{"compound": "TaAu₈", "space_group": "I4/mmm", "method": "r2SCAN", "volume-normalised absorption cross-section of a small spherical particle in water over 400–700 nm [μm²/μm³]": 22, "volume-normalised absorption cross-section of a small spherical particle in water over 700–1350 nm [μm²/μm³]": 3.7}
{"compound": "La4IrGa3", "space_group": "Pmm2", "method": "r2SCAN", "volume-normalised absorption cross-section of a small spherical particle in water over 400–700 nm [μm²/μm³]": 17, "volume-normalised absorption cross-section of a small spherical particle in water over 700–1350 nm [μm²/μm³]": 5.6}
{"compound": "Sc4IrZn2Ga", "space_group": "R-3m", "method": "r2SCAN", "volume-normalised absorption cross-section of a small spherical particle in water over 400–700 nm [μm²/μm³]": 15, "volume-normalised absorption cross-section of a small spherical particle in water over 700–1350 nm [μm²/μm³]": 6.2}
{"compound": "BaMg₂Ag₂", "space_group": "I4/mmm", "method": "r2SCAN", "volume-normalised absorption cross-section of a small spherical particle in water over 400–700 nm [μm²/μm³]": 28, "volume-normalised absorption cross-section of a small spherical particle in water over 700–1350 nm [μm²/μm³]": 3.5}
{"compound": "Pd4Ge", "space_group": "Cmmm", "method": "r2SCAN", "volume-normalised absorption cross-section of a small spherical particle in water over 400–700 nm [μm²/μm³]": 18, "volume-normalised absorption cross-section of a small spherical particle in water over 700–1350 nm [μm²/μm³]": 6.1}
{"compound": "Au2AgIn", "space_group": "Pmmn", "method": "r2SCAN", "volume-normalised absorption cross-section of a small spherical particle in water over 400–700 nm [μm²/μm³]": 19, "volume-normalised absorption cross-section of a small spherical particle in water over 700–1350 nm [μm²/μm³]": 2.3}
{"compound": "SrIr₂GaSi", "space_group": "P4/nmm", "method": "r2SCAN", "volume-normalised absorption cross-section of a small spherical particle in water over 400–700 nm [μm²/μm³]": 17, "volume-normalised absorption cross-section of a small spherical particle in water over 700–1350 nm [μm²/μm³]": 5.2}
{"compound": "MgHf2Pt2", "space_group": "P4/mbm", "method": "r2SCAN", "volume-normalised absorption cross-section of a small spherical particle in water over 400–700 nm [μm²/μm³]": 17, "volume-normalised absorption cross-section of a small spherical particle in water over 700–1350 nm [μm²/μm³]": 5.8}
{"compound": "Ca6Au5Ga", "space_group": "Immm", "method": "r2SCAN", "volume-normalised absorption cross-section of a small spherical particle in water over 400–700 nm [μm²/μm³]": 42, "volume-normalised absorption cross-section of a small spherical particle in water over 700–1350 nm [μm²/μm³]": 2.9}
{"compound": "PdAgAu", "space_group": "C2/m", "method": "r2SCAN", "volume-normalised absorption cross-section of a small spherical particle in water over 400–700 nm [μm²/μm³]": 21, "volume-normalised absorption cross-section of a small spherical particle in water over 700–1350 nm [μm²/μm³]": 5.6}
{"compound": "Ca₂PtZn₇", "space_group": "P4̄m2", "method": "r2SCAN", "volume-normalised absorption cross-section of a small spherical particle in water over 400–700 nm [μm²/μm³]": 27, "volume-normalised absorption cross-section of a small spherical particle in water over 700–1350 nm [μm²/μm³]": 2.3}
{"compound": "Nb5Rh4Pt", "space_group": "P4/mmm", "method": "r2SCAN", "volume-normalised absorption cross-section of a small spherical particle in water over 400–700 nm [μm²/μm³]": 10, "volume-normalised absorption cross-section of a small spherical particle in water over 700–1350 nm [μm²/μm³]": 4.6}
{"compound": "Ba8Pd3Pt", "space_group": "R-3m", "method": "r2SCAN+rVV10", "volume-normalised absorption cross-section of a small spherical particle in water over 400–700 nm [μm²/μm³]": 33, "volume-normalised absorption cross-section of a small spherical particle in water over 700–1350 nm [μm²/μm³]": 11}
{"compound": "La₃B₂N₄", "space_group": "Immm", "method": "r2SCAN", "volume-normalised absorption cross-section of a small spherical particle in water over 400–700 nm [μm²/μm³]": 7.7, "volume-normalised absorption cross-section of a small spherical particle in water over 700–1350 nm [μm²/μm³]": 10}
{"compound": "Ba₂Pt₆InSi", "space_group": "C2/m", "method": "r2SCAN", "volume-normalised absorption cross-section of a small spherical particle in water over 400–700 nm [μm²/μm³]": 15, "volume-normalised absorption cross-section of a small spherical particle in water over 700–1350 nm [μm²/μm³]": 5.9}
{"compound": "Ca₂LaSnO", "space_group": "P4/mmm", "method": "r2SCAN", "volume-normalised absorption cross-section of a small spherical particle in water over 400–700 nm [μm²/μm³]": 13, "volume-normalised absorption cross-section of a small spherical particle in water over 700–1350 nm [μm²/μm³]": 11}
{"compound": "CoNi₂As₄", "space_group": "C2/m", "method": "r2SCAN", "volume-normalised absorption cross-section of a small spherical particle in water over 400–700 nm [μm²/μm³]": 12, "volume-normalised absorption cross-section of a small spherical particle in water over 700–1350 nm [μm²/μm³]": 4.3}
{"compound": "Sc4PtZn3", "space_group": "Pmmm", "method": "r2SCAN", "volume-normalised absorption cross-section of a small spherical particle in water over 400–700 nm [μm²/μm³]": 21, "volume-normalised absorption cross-section of a small spherical particle in water over 700–1350 nm [μm²/μm³]": 7.6}
{"compound": "YbPtGe₂", "space_group": "Immm", "method": "r2SCAN", "volume-normalised absorption cross-section of a small spherical particle in water over 400–700 nm [μm²/μm³]": 16, "volume-normalised absorption cross-section of a small spherical particle in water over 700–1350 nm [μm²/μm³]": 6.9}
{"compound": "V₂Ni₉As", "space_group": "P4/mmm", "method": "r2SCAN", "volume-normalised absorption cross-section of a small spherical particle in water over 400–700 nm [μm²/μm³]": 9.7, "volume-normalised absorption cross-section of a small spherical particle in water over 700–1350 nm [μm²/μm³]": 2.7}
{"compound": "AuMo₆Se₆", "space_group": "C2/m", "method": "r2SCAN+rVV10", "volume-normalised absorption cross-section of a small spherical particle in water over 400–700 nm [μm²/μm³]": 6.1, "volume-normalised absorption cross-section of a small spherical particle in water over 700–1350 nm [μm²/μm³]": 1.7}
{"compound": "ScRhPdSb", "space_group": "F4̄3m", "method": "r2SCAN", "volume-normalised absorption cross-section of a small spherical particle in water over 400–700 nm [μm²/μm³]": 15, "volume-normalised absorption cross-section of a small spherical particle in water over 700–1350 nm [μm²/μm³]": 7.0}
{"compound": "Sc₂Ni₆Si", "space_group": "P3̄m1", "method": "r2SCAN", "volume-normalised absorption cross-section of a small spherical particle in water over 400–700 nm [μm²/μm³]": 16, "volume-normalised absorption cross-section of a small spherical particle in water over 700–1350 nm [μm²/μm³]": 4.2}
{"compound": "In₅Ga", "space_group": "Cmmm", "method": "r2SCAN", "volume-normalised absorption cross-section of a small spherical particle in water over 400–700 nm [μm²/μm³]": 3.6, "volume-normalised absorption cross-section of a small spherical particle in water over 700–1350 nm [μm²/μm³]": 1.1}